1. ZrNbC2 (R-3m), (11-20) surface, 6.4 Å film: r²SCAN workfunction 3.43 eV
2. Fe2LaSi2 (I4/mmm), (101) surface, 15.0 Å thick film: PBE (remark: doubtful) workfunction 4.45 eV
3. Mg2CdO3 (P-3m1), (10-10) surface, 10.8 Å film: r²SCAN workfunction 3.63 eV
4. SnGeSe4 (P2/m), two-dimensional crystal, N = 2 layers: PBE+D3(BJ) (remark: doubtful) workfunction 5.68 eV